Computed values

Formula; System; Theory; Remark; ¹⁷O QCC (C_Q) [MHz]
amorphous In-Ga-O with In:Ga = 3:1; "O atom (bonded to 3 In and 1 Ga; 2.57 Å from the defect) at an O vacancy holding two H (charge +2; as one H on metal and a hydroxyl; the missing O was bonded to 2 In and 2 Ga; nearest metals Ga at 1.8 Å, In at 2.4 Å, Ga at 2.4 Å, In at 2.4 Å and Ga at 3.4 Å)"; LAK on r2SCAN geometries; "such values missed their lab check; a learned potential made the glass"; -3.95